Computed values

According to DFT-PBEsol, B1 zirconium mononitride (remark: without LO-TO splitting) has a highest zone-center phonon frequency of 502 cm-1. According to MACE-MPA-0 (machine-learned potential), monoclinic MgN2PbZn [P2/c] (remark: without LO-TO splitting) has a highest zone-center phonon frequency of 499 cm-1. According to DFT-PBEsol, rock-salt vanadium monocarbide (remark: without LO-TO splitting) has a highest zone-center phonon frequency of 569 cm-1. At the DFT-PBE level, rhombohedral AlH6La [R-3m] (+1% biaxial strain in the (0001) plane) (remark: without LO-TO splitting) shows a highest zone-center phonon frequency of 1593 cm-1.